Q: What does r2SCAN+rVV10 give for a (111) superlattice of rock-salt MgO and BeO (4 and 2 cation planes in turn, stress-free, space group P1) (remark: not checked against measurements; the rock-salt cell is partly reconstructed; functionals give different space groups)?
A: The effective coordination number of Be is 3.6, the largest displacement of Be from its ideal site is 1.18 Å and the largest displacement of O from its ideal site is 0.89 Å.

Task: estimate the r2SCAN+rVV10 result for beryllium-doped ZrO2 in the polar Pca2_1 phase, Be on 9.38% of cation sites with compensating V_O on 4.69% of O sites (zero stress, one Zr29Be3O61 special quasirandom structure (SQS)) (remark: a more distorted form of the stress-free polar phase is lower).
Answer: effective coordination number of Be 3.3, mean bond length of Be 1.602 Å, effective coordination number of Zr 6.4, mean bond length of Zr 2.132 Å, effective coordination number of O 3.0 and mean bond length of O 2.060 Å

Q: What does r2SCAN+rVV10 give for beryllium-doped tetragonal Hf0.5Zr0.5O2 (space group P42/nmc) with Be on 3.12% of its cation sites and compensating vacancies on 1.56% of its O sites (Zr16Hf15BeO63 SQS supercell, one configuration, matched to the polar phase's (111) plane at -2% biaxial strain, own lowest-energy orientation) (remark: the tetragonal cell is distorted, and is tetragonal only on average)?
A: The effective coordination number of Be is 3.9, the mean bond length of Be is 1.672 Å, the effective coordination number of Hf is 6.4, the mean bond length of Hf is 2.119 Å, the effective coordination number of Zr is 6.5 and the mean bond length of Zr is 2.141 Å.

Task: estimate the r2SCAN+rVV10 result for B1 MgO with 1 substitutional Be on the Mg sublattice per 16-formula-unit supercell (pseudomorphic (111) layer on VN, Cm symmetry) (remark: not checked against measurements).
Answer: effective coordination number of Be 3, largest displacement of Be from its ideal site 0.54 Å and largest displacement of O from its ideal site 0.13 Å

Q: What does r2SCAN+rVV10 give for beryllium-doped tetragonal Hf0.5Zr0.5O2 (space group P42/nmc) with Be on 6.25% of its cation sites and compensating vacancies on 3.12% of its O sites (zero stress, one Hf15Zr15Be2O62 special quasirandom structure (SQS))?
A: The effective coordination number of Be is 4.0, the mean bond length of Be is 1.681 Å, the effective coordination number of Hf is 6.4, the mean bond length of Hf is 2.126 Å, the effective coordination number of Zr is 6.7 and the mean bond length of Zr is 2.145 Å.

Q: What does r2SCAN+rVV10 give for beryllium-doped Hf0.5Zr0.5O2 in the polar Pca2_1 phase, Be on 3.12% of cation sites with compensating V_O on 1.56% of O sites (zero stress, one Zr16Hf15BeO63 special quasirandom structure (SQS))?
A: The effective coordination number of Be is 3.0, the mean bond length of Be is 1.565 Å, the effective coordination number of Hf is 6.7, the mean bond length of Hf is 2.127 Å, the effective coordination number of Zr is 6.6 and the mean bond length of Zr is 2.142 Å.

Task: estimate the r2SCAN+rVV10 result for beryllium-doped tetragonal HfO2 (space group P42/nmc) with Be on 3.12% of its cation sites and compensating vacancies on 1.56% of its O sites (Hf31BeO63 SQS supercell, one configuration, matched to the polar phase's (111) plane at +2% biaxial strain, own lowest-energy orientation) (remark: the tetragonal cell is distorted, and is tetragonal only on average).
Answer: effective coordination number of Be 3.9, mean bond length of Be 1.654 Å, effective coordination number of Hf 6.5, mean bond length of Hf 2.130 Å, effective coordination number of O 3.2 and mean bond length of O 2.109 Å

Task: estimate the r2SCAN+rVV10 result for B1 MgO with 1 substitutional Be on the Mg sublattice per 16-formula-unit supercell (pseudomorphic (001) layer on TiN, Cm symmetry) (remark: not checked against measurements).
Answer: effective coordination number of Be 3, largest displacement of Be from its ideal site 0.63 Å and largest displacement of O from its ideal site 0.15 Å

Q: What does r2SCAN+rVV10 give for B1 MgO with 1 substitutional Be on the Mg sublattice per 16-formula-unit supercell ((111)-oriented film under +2% biaxial strain, space group Cm) (remark: not checked against measurements)?
A: The effective coordination number of Be is 3, the largest displacement of Be from its ideal site is 0.69 Å and the largest displacement of O from its ideal site is 0.16 Å.

Task: estimate the r2SCAN+rVV10 result for anatase TiO2 with 1 Be for Ti and 2 interstitial H in 8 formula units (lowest arrangement found, stress-free, space group P1) (remark: not checked against measurements).
Answer: effective coordination number of Be 3.7, largest displacement of Be from its ideal site 0.70 Å, largest displacement of O from its ideal site 0.50 Å, mean bond length of H 0.980 Å, shortest bond of H 0.979 Å and effective coordination number of H 1

Q: What does r2SCAN+rVV10 give for beryllium-doped ZrO2 in the polar Pca2_1 phase, Be on 3.12% of cation sites with compensating V_O on 1.56% of O sites ((111) thin film under -2% biaxial strain, one quasirandom Zr31BeO63 supercell)?
A: The effective coordination number of Be is 3.0, the mean bond length of Be is 1.564 Å, the effective coordination number of Zr is 6.7, the mean bond length of Zr is 2.128 Å, the effective coordination number of O is 3.3 and the mean bond length of O is 2.102 Å.

Q: What does r2SCAN+rVV10 give for a (001) superlattice of rock-salt MgO and BeO (2 and 1 cation planes in turn, stress-free, space group Cc) (remark: not checked against measurements; the rock-salt cell is probably only metastable; functionals give different forms of the rock-salt cell; functionals give different space groups)?
A: The effective coordination number of Be is 3, the largest displacement of Be from its ideal site is 0.73 Å and the largest displacement of O from its ideal site is 0.30 Å.